- AsC2STi4 (P-6m2): r2SCAN DOS at the Fermi level 0.41 per eV per atom
- Ti3TlN (Pm-3m): r2SCAN DOS at the Fermi level 0.43 per eV per atom